aqueous cleavage of the Si-As bond of SiH2(OH)-AsH2 (a cluster model of arsenic-doped silicon) by acid hydrolysis with H3O⁺, with 3 extra explicit water molecules and 1 M etchant, via an associative route by ωB97M-V/C-PCM//B3LYP-D4 (remark: this method missed its lab check; probably too high, as the hydronium must stay beside the bond) => Gibbs energy of the reactant complex relative to the separated reactants (25 °C) 36.5 kJ/mol, Gibbs energy of the first transition state relative to the separated reactants (2 H transfers, 25 °C) 94.6 kJ/mol, Gibbs energy of the first intermediate relative to the separated reactants (with the bond whole, 25 °C) 79.7 kJ/mol, Gibbs energy of the second intermediate relative to the separated reactants (adduct, 25 °C) 46.4 kJ/mol, Gibbs energy of the product complex relative to the separated reactants (25 °C) -17.5 kJ/mol
the aqueous cleavage of the Si-H bond of Si(OH)-H on an edge of a ten-atom cage cut from silicon and capped with H, as on a (100) face (a cluster model of silicon) by acid hydrolysis with H3O⁺, 3 further explicit waters, etchant at 1 mol/L, direct path with no adduct by LC-ωPBE-D3(BJ)/SMD//B3LYP-D4 (remark: this method missed its lab check; probably too high, as the hydronium must stay beside the bond) => Gibbs energy of the reactant complex relative to the separated reactants (25 °C) 27.4 kJ/mol, Gibbs energy of the transition state relative to the separated reactants (Si-O forms, Si-H breaks and H transfer, 25 °C) 115.4 kJ/mol, Gibbs energy of the product complex relative to the separated reactants (25 °C) -35.9 kJ/mol
Sc-N bond breaking by HCl(aq) in ScN modeled as a ScCl2(H2O)-NHSc(OH)2(H2O) cluster, route starting with metal binding of the new group, in 1 M pre-associated etchant with 3 extra explicit solvent waters by PBE0-D3(BJ)/SMD//B3LYP-D4 (remark: this method missed its lab check; includes the metal's uptake of water; the metal may hold too few waters; forms with a further bridge, which can be much lower, were left out) => Gibbs energy of the reactant complex relative to the separated reactants (25 °C) -104.1 kJ/mol, Gibbs energy of the first transition state relative to the separated reactants (Sc-Cl forms, 25 °C) -75.7 kJ/mol, Gibbs energy of the intermediate relative to the separated reactants (with the bond whole and a new group other than water on the metal, 25 °C) -118.1 kJ/mol, Gibbs energy of the second transition state relative to the separated reactants (Sc-N breaks and H transfer, 25 °C) -57.1 kJ/mol, Gibbs energy of the product complex relative to the separated reactants (25 °C) -162.8 kJ/mol
oxidation of the Si-Si linkage in SiH(SiH3)2-SiH3 (a molecular model of silicon) in aqueous media with H2O2 as the oxidant, with 1 more explicit water and 1 M etchant, oxidation over multiple steps by LC-ωPBE-D3(BJ)/SMD//B3LYP-D4 (remark: this method missed its lab check) => Gibbs energy of the reactant complex relative to the separated reactants (25 °C) 28.2 kJ/mol, Gibbs energy of the first transition state relative to the separated reactants (Si-O forms, 25 °C) 147.5 kJ/mol, Gibbs energy of the intermediate relative to the separated reactants (with the bond whole, 25 °C) 141.5 kJ/mol, Gibbs energy of the second transition state relative to the separated reactants (Si-O forms, Si-Si breaks and O-O breaks, 25 °C) 149.5 kJ/mol, Gibbs energy of the product complex relative to the separated reactants (25 °C) -445.0 kJ/mol
V-O bond breaking by F⁻(aq) in V2O5 modeled as a VO(OH)2-OVO(OH)2 cluster, explicit solvation by 3 further H2O, 1 mol dm⁻³ etchant, mechanism in which the metal first coordinates the new ligand by r2SCAN-D4/SMD//B3LYP-D4 (remark: this method missed its lab check; a structure keeps a stray imaginary mode; includes the metal's uptake of water; the metal may hold too few waters; forms with a further bridge, which can be much lower, were left out) => Gibbs energy of the reactant complex relative to the separated reactants (25 °C) -15.8 kJ/mol
acidic Hf–N hydrolysis of HfF3-NHHf(OH)3 (oxidized Hf nitride surface cluster) with H3O⁺(aq), 3 extra explicit H2O, [etchant] = 1 M, hydrolysis pathway by ωB97M-V/SMD//B3LYP-D4 (remark: this method missed its lab check; includes the metal's uptake of water; the metal may hold too few waters; forms with a further bridge, which can be much lower, were left out) => Gibbs energy of the reactant complex relative to the separated reactants (25 °C) -217.7 kJ/mol, Gibbs energy of the transition state relative to the separated reactants (Hf-N breaks, 25 °C) -143.4 kJ/mol, Gibbs energy of the product complex relative to the separated reactants (25 °C) -253.6 kJ/mol
Si–Si bond-breaking reaction between HF2⁻ and Si(OH)3-Si(SiH3)2GeH3, a cluster model for SiGe, in water, with 3 extra explicit water molecules and 1 M etchant, via an associative route by LC-ωPBE-D3(BJ)/SMD//B3LYP-D4 (remark: this method missed its lab check) => Gibbs energy of the reactant complex relative to the separated reactants (25 °C) 7.8 kJ/mol, Gibbs energy of the first transition state relative to the separated reactants (Si-F forms and H transfer, 25 °C) 45.3 kJ/mol, Gibbs energy of the first intermediate relative to the separated reactants (adduct, 25 °C) 30.2 kJ/mol, Gibbs energy of the second transition state relative to the separated reactants (Si-Si breaks, 25 °C) 49.3 kJ/mol, Gibbs energy of the second intermediate relative to the separated reactants (with the bond broken and a new group on the center, 25 °C) 28.9 kJ/mol, Gibbs energy of the third transition state relative to the separated reactants (H transfer, 25 °C) 35.3 kJ/mol
the aqueous cleavage of the Si-C bond of SiF3-C2H5 (a cluster model of a low-k film, as made or after a plasma) by acid hydrolysis with H3O⁺, 3 further explicit waters, etchant at 1 mol/L, associative path by ωB97M-V/SMD//B3LYP-D4 (remark: this method missed its lab check; probably too high, as the hydronium must stay beside the bond) => Gibbs energy of the reactant complex relative to the separated reactants (25 °C) 35.5 kJ/mol, Gibbs energy of the intermediate relative to the separated reactants (adduct, 25 °C) 66.7 kJ/mol, Gibbs energy of the second transition state relative to the separated reactants (Si-O forms, Si-C breaks and 3 H transfers, 25 °C) 182.2 kJ/mol, Gibbs energy of the product complex relative to the separated reactants (25 °C) -31.1 kJ/mol
NH2O⁻-induced splitting of GeH2(OH)-SiH3 (SiGe model cluster) at its Ge–Si bond under aqueous conditions, with 3 extra explicit water molecules and 1 M etchant, via an associative route by ωB97M-V/C-PCM//B3LYP-D4 (remark: this method missed its lab check) => Gibbs energy of the reactant complex relative to the separated reactants (25 °C) -2.0 kJ/mol, Gibbs energy of the first transition state relative to the separated reactants (Ge-O forms and H transfer, 25 °C) 18.3 kJ/mol, Gibbs energy of the first intermediate relative to the separated reactants (adduct, 25 °C) 3.7 kJ/mol, Gibbs energy of the second transition state relative to the separated reactants (Ge-Si breaks, 25 °C) 69.5 kJ/mol, Gibbs energy of the second intermediate relative to the separated reactants (with the bond broken and a new group on the center, 25 °C) 61.9 kJ/mol, Gibbs energy of the third transition state relative to the separated reactants (H transfer, 25 °C) 72.0 kJ/mol
the aqueous cleavage of the Si-N bond of SiF3-N(CH3)2 (a cluster model of SiCN) by water (helped by H3PO4), 3 further explicit waters, etchant at 1 mol/L, associative path by r2SCAN-D4/SMD//B3LYP-D4 (remark: this method missed its lab check) => Gibbs energy of the reactant complex relative to the separated reactants (25 °C) 16.8 kJ/mol, Gibbs energy of the first transition state relative to the separated reactants (Si-O forms and H transfer, 25 °C) 17.7 kJ/mol, Gibbs energy of the first intermediate relative to the separated reactants (adduct, 25 °C) -53.6 kJ/mol, Gibbs energy of the second transition state relative to the separated reactants (Si-O forms, 25 °C) -24.1 kJ/mol, Gibbs energy of the second intermediate relative to the separated reactants (adduct, 25 °C) -70.6 kJ/mol, Gibbs energy of the third transition state relative to the separated reactants (Si-O breaks and 2 H transfers, 25 °C) -11.5 kJ/mol
the aqueous cleavage of the W-O bond of WO2(OH)-OWO2OH (a cluster model of WO3) by acid hydrolysis with H3O⁺, 3 further explicit waters, etchant at 1 mol/L, hydrolysis by ωB97M-V/SMD//B3LYP-D4 (remark: this method missed its lab check; includes the metal's uptake of water; the metal may hold too few waters; forms with a further bridge, which can be much lower, were left out) => Gibbs energy of the reactant complex relative to the separated reactants (25 °C) -19.3 kJ/mol, Gibbs energy of the transition state relative to the separated reactants (W-O breaks, 25 °C) 23.9 kJ/mol, Gibbs energy of the product complex relative to the separated reactants (25 °C) 9.9 kJ/mol
aqueous oxidation of the Si-Sb bond of SiF3-SbH2 (a cluster model of antimony-doped silicon) by HO2⁻, 3 additional explicit water molecules, 1 M etchant, stepwise oxidation by ωB97M-V/C-PCM//B3LYP-D4 (remark: this method missed its lab check) => Gibbs energy of the reactant complex relative to the separated reactants (25 °C) 20.7 kJ/mol, Gibbs energy of the intermediate relative to the separated reactants (adduct, 25 °C) -68.3 kJ/mol, Gibbs energy of the second transition state relative to the separated reactants (Sb-O forms, Si-Sb breaks, O-O breaks and H transfer, 25 °C) -44.6 kJ/mol, Gibbs energy of the product complex relative to the separated reactants (25 °C) -492.2 kJ/mol
wet chemical oxidation of the Si-Si bond in silicon (cluster model SiF3-SiH3) by aqueous ClO⁻, 3 additional explicit water molecules, 1 M etchant, stepwise oxidation by DLPNO-CCSD(T)/CBS//B3LYP-D4 plus ωB97M-V/SMD solvation (remark: this method missed its lab check) => Gibbs energy of the reactant complex relative to the separated reactants (25 °C) 44.6 kJ/mol, Gibbs energy of the intermediate relative to the separated reactants (adduct, 25 °C) -15.3 kJ/mol, Gibbs energy of the second transition state relative to the separated reactants (2 Si-O bonds form, Si-Si breaks, O-Cl breaks and 2 H transfers, 25 °C) 53.5 kJ/mol, Gibbs energy of the product complex relative to the separated reactants (25 °C) -502.5 kJ/mol
oxidation of the Si-Si linkage in Si(SiH3)3-SiH3 (a molecular model of silicon) in aqueous media with H2SO5 as the oxidant, one-step oxidation mechanism, with 3 additional explicit waters, etchant as a preformed complex at 1 M by ωB97M-V/C-PCM//B3LYP-D4 (remark: this method missed its lab check) => Gibbs energy of the reactant complex relative to the separated reactants (25 °C) 37.4 kJ/mol, Gibbs energy of the transition state relative to the separated reactants (2 Si-O bonds form, Si-Si breaks, O-O breaks and 2 H transfers, 25 °C) 150.1 kJ/mol, Gibbs energy of the product complex relative to the separated reactants (25 °C) -444.7 kJ/mol
aqueous cleavage of the Ge-Ge bond of Ge(OH)2-Ge on an edge of a ten-atom cage cut from germanium and capped with H, as on a (100) face (a cluster model of germanium) by F⁻, with 3 extra explicit water molecules and 1 M etchant, via an associative route by ωB97M-V/SMD//B3LYP-D4 (remark: this method missed its lab check) => Gibbs energy of the reactant complex relative to the separated reactants (25 °C) 21.5 kJ/mol, Gibbs energy of the first transition state relative to the separated reactants (Ge-F forms, 25 °C) 69.5 kJ/mol, Gibbs energy of the first intermediate relative to the separated reactants (adduct, 25 °C) 40.7 kJ/mol, Gibbs energy of the second transition state relative to the separated reactants (Ge-Ge breaks, 25 °C) 95.2 kJ/mol, Gibbs energy of the second intermediate relative to the separated reactants (with the bond broken and a new group on the center, 25 °C) 90.9 kJ/mol, Gibbs energy of the third transition state relative to the separated reactants (H transfer, 25 °C) 122.5 kJ/mol
Ta–O bond cleavage in TaO(OH)2-OTaO(OH)2 (Ta2O5 cluster model) by HO2⁻ in aqueous solution with the anion's O–O bond left intact, explicit solvation by 3 further H2O, 1 mol dm⁻³ etchant, mechanism in which the metal first coordinates the new ligand by LC-ωPBE-D3(BJ)/SMD//B3LYP-D4 (remark: this method missed its lab check; includes the metal's uptake of water; the metal may hold too few waters; forms with a further bridge, which can be much lower, were left out) => Gibbs energy of the reactant complex relative to the separated reactants (25 °C) -124.4 kJ/mol, Gibbs energy of the first transition state relative to the separated reactants (Ta-O forms, 25 °C) -118.0 kJ/mol, Gibbs energy of the first intermediate relative to the separated reactants (with the bond whole and a new group other than water on the metal, 25 °C) -132.6 kJ/mol, Gibbs energy of the second transition state relative to the separated reactants (H transfer, 25 °C) -126.7 kJ/mol, Gibbs energy of the second intermediate relative to the separated reactants (with the bond whole and a new group other than water on the metal, 25 °C) -156.1 kJ/mol, Gibbs energy of the third intermediate relative to the separated reactants (with the bond whole and a new group other than water on the metal, 25 °C) -173.1 kJ/mol